1. Bi4GeTe4 (P-3m1, No. 164): r2SCAN+D4 volume 33.3 Å³ per atom
2. K4CaSi2S6 (C2): hybrid DFT (HSE06) calculated band gap 4.30 eV
3. CsK(SH)(SeH) (P21/m): r2SCAN+rVV10 energy of formation -0.87 eV per atom
4. MgSnN2 (magnesium tin nitride) (R-3m, No. 166): r2SCAN+rVV10 net moment 0.00 μB per atom